{"formula": "OH-terminated amorphous Al2O3 (7.2 OH nm⁻²)", "case": "O atom (in a molecule with no bond to the surface; bonded to H and C; donating an H bond to O) of intact adsorbed CF3COOH, adsorbed at an areal density of 0.90/nm²", "xc": "r2SCAN on r2SCAN+rVV10 geometries", "remark": "one small patch, and a learned potential made the glass; the surface is metastable, as it has a lower form; at best metastable, as a reacted form is lower", "net Bader charge of the oxygen atom in the ground state [e]": -1.22, "q_Bader(O) with the core hole (hole charge included) [e]": -0.69, "adsorbate's uptake of Bader electrons in response to core ionisation (overstates the charge transfer)": 0.15}
{"formula": "m-phase HfO2(010) film between TiN(001) contacts with 7.5 added oxygen atoms per square nanometer", "case": "O atom (bonded to 3 Hf at 2.04 to 2.11 Å; 2.5 Å from the defect's centre; 4.0 Å into the monoclinic HfO2(010) from the electrode's outer plane) at F on O's site (1.6 Å into the monoclinic HfO2(010) from the electrode's outer plane) in a stack", "xc": "r2SCAN", "remark": "one small model of the interface", "ground-state net Bader charge on the oxygen atom [e]": -1.33, "screening charge (electrons gained) on the core-hole atom in bands within roughly 1 eV of E_F": 0.00}
{"formula": "hydroxylated m-HfO2(-111) with terminal and bridging OH coverages of 2.3 and 2.3 nm⁻²", "case": "surface O atom (bonded to Hf, and to Hf of the adsorbate; accepting an H bond from O; 0.1 Å above the adsorbate-free surface's top heavy atom) beside the adsorbed product of the step O-Hf(MeCp)2(OMe)* + H2O → O-Hf(MeCp)2(OH)* + MeOH (earlier: Hf(MeCp)2Me(OMe) binds at O-H and loses Me as CH4), adsorbed at an areal density of 0.76/nm²", "xc": "r2SCAN on r2SCAN+rVV10 geometries", "remark": "the product may have lower forms", "net Bader charge of the oxygen atom in the ground state [e]": -1.25, "q_Bader(O) with the core hole (hole charge included) [e]": -0.76}
{"formula": "dried amorphous SiO2, with strained, exposed Si and 1.4 free OH per nm²", "case": "surface O atom (bonded to Si, and to Zr of the adsorbate; 0.4 Å below the adsorbate-free surface's top heavy atom) beside reacted Zr(NEtMe)4 (split into C9H24N3Zr (on O and Si) and C3H8N (on Si)), coverage 0.69 per nm²", "xc": "r2SCAN on r2SCAN+rVV10 geometries", "remark": "one small patch, and a learned potential made the glass; the surface is metastable, as it has a lower form; other products may be lower", "net Bader charge of the oxygen atom in the ground state [e]": -1.50, "q_Bader(O) with the core hole (hole charge included) [e]": -0.87}
{"formula": "bare Ir(111)", "case": "O atom (in C4O4W; bonded to C; O-C 1.18 Å) of reacted W(CO)6 (split into C4O4W (on Ir) and 2 × CO (on Ir)), coverage 0.98 per nm²", "xc": "r2SCAN on r2SCAN+rVV10 geometries", "remark": "other products may be lower", "net Bader charge of the oxygen atom in the ground state [e]": -1.12, "q_Bader(O) with the core hole (hole charge included) [e]": -0.74, "adsorbate's uptake of Bader electrons in response to core ionisation (overstates the charge transfer)": 0.90}
{"formula": "bare (-111) surface of monoclinic ZrO2", "case": "surface O atom (bonded to 3 Zr, and to Mo of the adsorbate; 0.9 Å below the adsorbate-free surface's top heavy atom) beside intact adsorbed MoO2Cl2, adsorbed at an areal density of 0.75/nm²", "xc": "r2SCAN on r2SCAN+rVV10 geometries", "remark": "at best metastable, as a reacted form is lower", "net Bader charge of the oxygen atom in the ground state [e]": -1.32, "q_Bader(O) with the core hole (hole charge included) [e]": -0.83}
{"formula": "TiN(111), with a full layer of O in the places of the next N, and H on one O in three", "case": "O atom (bonded to O, and to Ti of the surface; one of 2 alike) of intact adsorbed O2, coverage 1.08 per nm²", "xc": "r2SCAN on r2SCAN+rVV10 geometries", "remark": "an idealized termination; at best metastable, as a reacted form is lower; a bond of the surface opens", "net Bader charge of the oxygen atom in the ground state [e]": -0.52, "q_Bader(O) with the core hole (hole charge included) [e]": -0.38, "adsorbate's uptake of Bader electrons in response to core ionisation (overstates the charge transfer)": 0.80, "highest minus lowest initial-state O 1s core-level shift (CLS) among like atoms [eV]": 0.16}
{"formula": "InGaZnO4 (amorphous, bare surface)", "case": "surface O atom (bonded to Ga and 2 Zn; 2.6 Å below the adsorbate-free surface's top heavy atom) beside intact adsorbed Ru(EtCp)2, adsorbed at an areal density of 0.86/nm²", "xc": "r2SCAN on r2SCAN+rVV10 geometries", "remark": "one small patch, and a learned potential made the glass; a bond of the surface opens", "net Bader charge of the oxygen atom in the ground state [e]": -1.27, "q_Bader(O) with the core hole (hole charge included) [e]": -0.79}
{"formula": "β-gallium oxide", "sg": "C2/m", "case": "nitrogen on the oxygen site complexed with silicon on the gallium site (N_O–Si_Ga), charge 0, on the O site with 4 Ga at 1.87 to 2.07 Å and the Ga site with 4 O at 1.84 to 1.87 Å, atom: O with 1 Si at 1.67 Å and 2 Ga at 2.04 Å, 1.7 Å from the defect", "xc": "r2SCAN", "net Bader charge on O in the ground state [e]": -1.50, "shift in the QTAIM atomic charge of O from its value in the defect-free crystal [e]": -0.20}
{"formula": "cubic Y2O3", "sg": "Ia-3", "case": "Sb on Y's site, charge 0, on the Y site with 6 O at 2.28 Å, atom: O with 3 Y at 2.17 to 2.26 Å and 1 Sb at 2.52 Å, 2.5 Å from the defect", "xc": "r2SCAN", "net Bader charge on O in the ground state [e]": -1.43, "shift in the QTAIM atomic charge of O from its value in the defect-free crystal [e]": 0.04}